formula  space group  system  theory  remark  result
ordered Hf₀.₅Zr₀.₅O₂  Pc, #7  F-H pair (F_O–Hᵢ), polar orthorhombic phase, Hf and Zr in alternate (001) planes, charge -1, spin 1/2, on the O site with 1 Hf and 2 Zr at a mean 2.11 Å, about C1 symmetry, nucleus: Zr with 6 O at 2.12 to 2.48 Å, 1 F at 2.15 Å and 1 H at 2.16 Å, with the most spin  HSE06 hybrid DFT  hardly checked against measurements for such a metal; this charge is never the stable one; much of the isotropic part may be the PAW potential's error; the isotropic part is numerically unsure by about 3 MHz; the orbital term is left out, and may be large; the isotropic part lacks core polarization  smallest-magnitude principal value of the ⁹¹Zr hyperfine tensor 1.12 MHz; ⁹¹Zr hyperfine interaction tensor eigenvalue of second-largest magnitude 25.2 MHz; largest-magnitude principal value of the ⁹¹Zr hyperfine tensor 48.0 MHz
CCCCC* → CCCC* + C* on the Si-terminated (011) surface of MnP-type RhSi (b < a < c)  -  -  rev-vdW-DF2  this method missed its lab check  activation energy from the adsorbed reactant 1.96 eV
the gas-phase dissociative ionization e⁻ + BMeBr2 → BBr2⁺ + CH3 + 2 e⁻  -  -  CCSD(T)//ωB97X-D3(BJ)  not checked against measurements  minimum energy thermochemically required for the reaction at 0 K 11.56 eV
dissociative electron ionisation of an isolated Rh(O)H molecule giving neutral RhO, H⁺ and 2 outgoing electrons  -  -  ωB97M-V//ωB97X-D3(BJ)  not checked against measurements  minimum energy thermochemically required for the reaction at 0 K 15.90 eV
zinc-blende Si₀.₅Ge₀.₅  F4̄3m, #216  Ge-site B (B_Ge), atomically ordered alloy, global-minimum geometry for each charge state q  DD-r²SCAN  not checked against measurements  relaxation volume at charge -1, Fermi level at the top of the valence band -21.7 Å3; Ω_rel for q = -1 with EF at the conduction-band minimum -19.0 Å3; formation energy shift per percent of tensile biaxial (001) strain, q = -1, at EF = EV 152 meV/%; strain sensitivity of the charged-state formation energy at the VBM, q = -1, uniaxial tensile stress along [110], signed per unit tensile strain 73 meV/%
Cl₂ on the 0.5 ML threefold-O (2×1) precovered W(110) surface  -  coverage 0.88 per nm², reacted: split into 2 × Cl (on W), 1 Cl-Cl bond opened  r²SCAN+rVV10  -  minimum Cl-W distance between adsorbate Cl and surface W 2.47 angstrom
HfO₂  Pca2₁, #29  Si-H pair (Si_Hf–Hᵢ), lowest formation energy configuration for each q  DD-r²SCAN  not checked against measurements  relaxation volume at charge +1, Fermi level at the top of the valence band -1.8 Å3; Ω_rel for q = +1 with EF at the conduction-band minimum 0.1 Å3; formation energy shift per percent of tensile biaxial (001) strain, q = +1, at EF = EV 20 meV/%; strain sensitivity of the charged-state formation energy at the VBM, q = +1, uniaxial tensile stress along [100], signed per unit tensile strain -115 meV/%
Bi6/Ta(110)  -  lowest-energy 3D or upright configuration  r²SCAN+rVV10  -  shortest Bi-Bi distance in the cluster 2.81 angstrom; min. distance to a surface tantalum atom 2.81 angstrom; cluster net charge from Bader analysis -1.73 e; net Hirshfeld spin moment of the cluster 0.0 μ_B; cluster/support interaction energy with the isolated cluster kept at its adsorbed geometry (positive for attraction) 12.81 eV
β-Si3N4(0001) with 6.0 OH and 6.0 NH per nm², carrying the product of O-H* + MoO2Br2 → O-MoO2Br* + HBr  -  H2 adsorbed, slab cell with a surface area of 1.50 nm²  HSE06-D3(BJ)//r²SCAN+rVV10  not checked against measurements; the reference surface relaxed to a lower form; the slab has a lower form  ΔE_ads for the molecularly adsorbed state (negative = stable) -0.10 eV
Al(CH₃CH(CH₂)CH₃)2* + RhCl₃* → Al(CH₃CH(CH₂)CH₃)2Cl* + RhCl₂* on the Al/Rh-terminated RhAl(110) surface  -  -  rev-vdW-DF2  this method puts whole depositions too far uphill; an adsorbate has partly split  reaction energy for separately adsorbed reactants and products -0.89 eV
am-InGaZnO₄  -  Ga atom (bonded to 4 O; 2.05 Å from the defect) at an O vacancy (charge +2; the missing O was bonded to 2 In, 1 Ga and 1 Zn; nearest metals Ga at 2.1 Å, In at 2.4 Å, Zn at 2.6 Å, In at 2.8 Å and Zn at 3.2 Å)  r2SCAN meta-GGA  such values missed their lab check; a learned potential made the glass; includes a lasting rearrangement of the glass  ⁷¹Ga quadrupole coupling C_Q (eQV_zz/h) 18.9 MHz; asymmetry ηQ of the quadrupole coupling tensor 0.19
bare molybdenum(110)  -  reaction MoCp2H2 → MoH(C5H5)2* + H* (MoCp2H2 = bis(cyclopentadienyl)dihydridomolybdenum) at a full inhibitor layer of (dimethylamino)trimethylsilane (bound by SiMe3(NMe2) → SiC5H14N* + ½ H2; 2.0 per nm²), slab cell with a surface area of 1.54 nm²  r²SCAN+rVV10  the inhibitors move aside, over an unknown barrier  q_Bader of the reacting H atom at the transition state -0.44 e
the reaction AlH3(N(CH3)3)* → AlH2(N(CH3)3)* + H* on Al/Ni-terminated NiAl(110) precovered with 2.4 acac per nm²  -  1.64 nm² cell, acac: acetylacetonate  RPBE//rev-vdW-DF2  -  activation energy from the adsorbed reactant 0.26 eV; apparent activation energy relative to the gas-phase reactant 0.35 eV
bcc Mo(110) / about 10 Å of melt-quenched TaN / fcc Cu(111) junction  -  the lowest in energy of 3 small samples, listed from the bottom up, matched at 11:14 surface cells, strained by up to 1.7%, each crystal's close-packed rows turned from the last one's by 4°  r²SCAN + Landauer transport  this method missed its lab check on sharp joins of pure metals; a learned potential made the glass  specific resistance 4.41 fΩ m²; 1 − T̄ for electrons incident from the lower Mo (T̄ = mean transmission probability) 83.6 %; ⟨R⟩ for electrons impinging from the top Cu lead 83.1 %; Landauer conductance per unit cross-sectional area 0.1888 ×10¹⁵ S/m²
clean (111) surface of rhodium  -  surface Rh atom (bonded to 9 Rh, and to 2 C of the adsorbate; 0.2 Å above the adsorbate-free surface's top heavy atom; one of 2 alike) beside intact adsorbed MgCp2, at a coverage of 1.01/nm²  RPBE ΔSCF on r²SCAN+rVV10 geometries  its lab check passed, but had no case like this; partly dissociated, with a bond stretched by over 18%; at best metastable, as a reacted form is lower  EB(Rh 3d5/2) (EF = 0, calibrated to one experimental line) 306.96 eV; Rh 3d5/2 relative binding energy (substrate line set to zero) -0.26 eV
gas-phase dissociative ionization e⁻ + TaMe3 → TaMe2⁺ + CH3 + 2 e⁻  -  -  CCSD(T)//ωB97X-D3(BJ)  not checked against measurements; a ground state's spin is unsure  minimum energy thermochemically required for the reaction at 0 K 9.77 eV
*CH₂OH → *CHOH + *H on NiSi₂(111) (Si-terminated)  -  -  rev-vdW-DF2  not checked against measurements  reaction energy for separately adsorbed reactants and products 0.83 eV
gas-phase reaction Rh(MeCp)(cod) → Rh(MeCp) + cod  -  cod: 1,5-cyclooctadiene  a collision-limit estimate on CCSD(T)//PBE0-D3(BJ)  not checked against measurements  log10 of an upper bound on the high-pressure rate constant in s⁻¹ at 200 °C -22.0; log10 of an upper bound on the high-pressure rate constant in s⁻¹ at 300 °C -14.4; log10 of an upper bound on the high-pressure rate constant in s⁻¹ at 400 °C -9.1
amorphous Ga2O3  -  O atom (bonded to 3 Ga; 2.88 Å from the defect) at an O vacancy holding one H (charge +1; as H on metal; the missing O was bonded to 3 Ga; nearest metals Ga at 1.8 Å, Ga at 2.0 Å, Ga at 2.3 Å, Ga at 3.1 Å and Ga at 3.2 Å)  r2SCAN meta-GGA  such values missed their lab check; a learned potential made the glass  ¹⁷O quadrupole coupling constant (C_Q) 4.96 MHz; asymmetry ηQ of the quadrupole coupling tensor 0.76
the gas-phase reaction PH2(OMe) → PH + MeOH  -  -  transition-state theory on ωB97M(2)//PBE0-D3(BJ)  not checked against measurements; the products need a change of spin  lg(k∞/s⁻¹) at T = 200 °C -16.1; lg(k∞/s⁻¹) at T = 300 °C -10.9; lg(k∞/s⁻¹) at T = 400 °C -7.2
bare Cu(100)  -  recoil ejection of Cu from the surface, kick along the outward normal to the Cu atom, which has 8 Cu-Cu bonds to the surface and is outermost, 1.01 nm² cell at 0 K, one trajectory after a recoil of 5.133 eV  r²SCAN molecular dynamics  may be off, as the trajectory didn't conserve energy well  backward pull on the Cu atom 14.52 fs into the trajectory 1.14 eV/Å; backward pull on the Cu atom 26.84 fs into the trajectory 1.68 eV/Å; backward pull on the Cu atom 43.21 fs into the trajectory 1.52 eV/Å; backward pull on the Cu atom 61.96 fs into the trajectory 1.57 eV/Å; backward pull on the Cu atom 80.26 fs into the trajectory 1.16 eV/Å; backward pull on the Cu atom 106.56 fs into the trajectory 1.09 eV/Å
bare RuAl(110)  -  surface Ru atom (bonded to H, 6 Al and 4 Ru; level with the adsorbate-free surface's top heavy atom) beside intact adsorbed HfCp(NMe2)3, coverage 1.00 per nm²  r²SCAN on r²SCAN+rVV10 geometries  partly dissociated, with a bond stretched by over 18%; at best metastable, as a reacted form is lower  ground-state q_Bader(Ru) -1.70 e; final-state partial charge on Ru from Bader analysis, including the charge of the core hole -1.54 e
amorphous In-Si oxide (In:Si = 14:1)  -  -  TASK  a learned potential made the glass; not checked against measurements  electron effective mass (mean) 0.252 m_0
amorphous oxide with a metal composition of In:Ga:Zn = 10:1:1  -  O atom (neighbours Zn at 1.97 Å (which has 4 O), In at 2.13 Å (6 O), Ga at 2.15 Å (5 O), In at 2.21 Å (5 O)), quenched, defect-free, sample ID 2, 1 eV broadening applied, energy calibrant: measured ZnO peak  r²SCAN with half a core hole  such values missed their lab check; a learned potential made the glass  X-ray absorption onset E_onset at the O K edge (0.25 Mb criterion) 531.55 eV; O K-edge XAS intensity-weighted average energy (IWAE, 528–548 eV) 538.53 eV; O K-edge XANES peak energy (peak 1 of 3) 534.0 eV; photon energy of O K-edge absorption peak 2 of 3 538.7 eV; hν at O K-edge XAS peak 3 of 3 540.8 eV
zinc-blende GaAs  F-43m  As on Ga's site next to N on As's site, charge 0  r2SCAN meta-GGA  -  As Bader charge (one atom, 1.5 Å from the defect center) 0.18 e; average net Bader charge of 3 gallium atoms at a distance of 2.6 Å from the defect centre 0.94 e; average net Bader charge of 3 arsenic atoms at a distance of 3.4 Å from the defect centre -0.50 e; average net Bader charge of 5 arsenic atoms at a distance of 3.9 Å from the defect centre -0.67 e; average net Bader charge of 3 arsenic atoms at a distance of 4.8 Å from the defect centre -0.67 e
a-SiO₂ terminated by OH at an areal density of 4.1 nm⁻²  -  band of the bend of OH bonded to Si (3 modes per cell) at the reacting site after the step O-H* + HfCl4 → O-HfCl3* + HCl, A_cell = 1.5 nm²  DFT (PBEsol)  not checked against measurements; one small patch, and a learned potential made the glass; the product may have lower forms  absolute IR intensity A per cell (E-field perpendicular to the surface) 28 km/mol
Ru(0001), with a quarter layer of O in hcp hollows (2×2)  -  C atom (bonded to 2 H and 2 C; one of 2 alike) of intact adsorbed tricarbonyl(1,3-cyclohexadiene)ruthenium, coverage 0.99 per nm²  PBEsol ΔSCF on r²SCAN+rVV10 geometries  not checked against measurements  core-level C 1s binding-energy shift (relative to C bonded to 2 H and 2 C in gaseous Ru(chd)(CO)3, after adding the adsorbate-free surface's work function) -0.61 eV
gas-phase dissociation c-C4H6F2 → C4H6F (SMILES F[C]1CCC1) + F  -  parent molecule: 1,1-difluorocyclobutane  CCSD(T)//ωB97X-D3(BJ)  not checked against measurements  bond dissociation energy at 0 K 5.24 eV
AlMe2Cl adsorbed on bare hexagonal La2O3(0001)  -  coverage 0.83 per nm², intact  ωB97M-V//r²SCAN+rVV10  not checked against measurements  ΔE_ads relative to ½ [Al(CH3)2Cl]2(g) -2.21 eV
decomposition CH₃N(CH)CCHN(CH₂)CH₂* → CH₃N(C)CCHN(CH₂)CH₂* + H* over Ni-terminated δ-Ni₂Si(100), indexed with b < a < c  -  -  r²SCAN+rVV10//rev-vdW-DF2  the same calculation in rev-vdW-DF2 missed its lab check  activation energy from the adsorbed reactant 0.80 eV
gaseous Mn(OH)⁺  -  sextet, cation of: hydroxomanganese  ωB97X-D3(BJ)  -  zero-point energy 0.308 eV
α-GeTe  R3m, #160  K at an interstitial site (Kᵢ)  DD-RSH-CAM  the guest may have taken a host atom's site; this charge state isn't settled  d_min(K–Ge), q = +1 3.06 angstrom; d_min(K–Te), q = -1 3.22 angstrom